Computed values

At the HSE06 level, a C dangling bond (three Si back bonds) near the interface of SiO2 with the polar faces of 4H-SiC (0.8 Å into the 4H-SiC from interface 2, the C face, (000-1), of 4H-SiC against SiO2, total charge 0, reaction: C-H + H2O → C-OH + H2) (remark: one path at one site in one model; an end point may not be fully relaxed; the reactants have a lower arrangement; not checked against measurements) shows a forward barrier of 6.20 eV and a reaction energy (final less initial state) of 2.34 eV.

At the HISS level, near-interface oxygen vacancy in a-SiO2/a-InGaZnO4 (0.8 Å into the amorphous InGaZnO4 from interface 1, total charge +1, reaction: H in the O vacancy → the vacancy + H on a nearby anion) (remark: one path at one site in one model; not checked against measurements) shows a forward barrier of 2.42 eV, a reverse barrier of 0.22 eV and a reaction energy (final less initial state) of 2.21 eV.

At the r²SCAN level, ordinary Si–Si bond in the vicinity of the Si(001)/SiO2 interface (0.2 Å into the amorphous SiO2 from interface 2, total charge +1, reaction: Si-H-Si → Si-Si + H on a nearby anion) (remark: one path at one site in one model; not checked against measurements) shows a forward barrier of 1.59 eV.